Calculated properties

A neutral Ni vacancy in Heusler NbNi2Sn (32-atom supercell, elemental reference states) was studied in AM05 (remark: doubtful: it includes the strain energy of another functional's geometry), where its defect formation energy equals 0.72 eV.
Neutral Ni on the Pt site (next to 2 Fe, 6 Ni and 4 Pt) in orthorhombic FePt3Ni2 (space group Cmmm) (supercell of 36 atoms) was studied in r²SCAN, where its average outward movement of the atoms coordinating the defect site equals -0.048 angstrom and its maximum host-atom displacement equals 0.074 angstrom.
Within SevenNet-0 (machine-learned potential), Co3Ga2Al2 (space group R-3m) is found to have a bulk modulus B of 152 GPa.
Within HSE06, rhombohedral IrRh2Pt(11-20) surface (space group R-3m) (film thickness 8.1 Å) is found to have an electronic density of states near the Fermi level (within about 0.2 eV) of 0.980 states/eV per atom.
triclinic Cd2SnSe3S (space group P1) was studied in HSE06, where its mean nearest-neighbour (NN) distance of sulfur for a coordination number of 3 equals 2.517 angstrom.
The (11-20) surface of Fe5Si (space group P-3m1) (5.9 Å film) was studied in PBEsol+DMFT, where its largest local d moment surviving at long times in the paramagnet equals 2.238 μB and its max. instantaneous d moment equals 2.579 μB.
InGa2AsSb2 (space group Imm2) was studied in PBEsol, where its polycrystalline shear modulus in the Voigt-Reuss-Hill approximation equals 29.43 GPa, its E_VRH equals 74.45 GPa, its VRH Poisson's ratio equals 0.265 and its Vickers hardness HV from an empirical formula equals 4.444 GPa.
Within HSE06, tetragonal NbVO5 (space group P4/nmm) is found to have a computed smallest direct gap of 3.131 eV.